crystal  case  theory  remark  segregation energy from a substitutional site in bulk NiSi (negative if bound) [eV]
P-for-Si substitution at the (011) twin interface in MnP-type NiSi  solute on the Si site 2.0 Å away from the interface plane, boundary area of 0.66 nm² per solute atom  r2SCAN  not checked against measurements  -0.11